Task: estimate the r2SCAN+rVV10 result for InAlO3 (space group Cm).
Answer: calculated band gap Eg 2.43 eV

Q: What does LDA give for LiSbSe2 (space group Fddd)?
A: The calculated band gap Eg is 0.00 eV.

Q: What does GFN1-xTB (tight binding) give for GeSi4C5 (space group P3m1) (on the lattice of SnSi4C5)?
A: The calculated band gap Eg is 2.42 eV.

Q: What does PBEsol give for 4H-Ge (space group P63/mmc) (at 6 GPa)?
A: The calculated band gap Eg is 0.00 eV.